HSE06 run on Si, silver substitutional (AgSi), charge state +1, S = 1, approximately Cs symmetry (remark: the ground state is unsure) finished: combined contribution of all silver atoms to the net spin magnetisation = 0.30 electrons, combined contribution of all silicon atoms to the net spin magnetisation = 1.69 electrons
r2SCAN run on Si-doped MgZnO2 (Pmc2₁), 6.25% Si_Mg, 1.3×10²¹ cm⁻³, chemically ordered alloy, periodic neutral impurities, r2SCAN lattice of the undoped host, spin-orbit coupling neglected (remark: not checked against measurements) finished: free-electron-to-donor ratio n/N_D = 2